Calculated properties

compound & space group & case & method & mean electron mass [electron masses] \\
\hline
YZnGaO4 & R3m & +0.8% biaxial strain in the (10-10) plane & GGA-PBE & 0.33 \\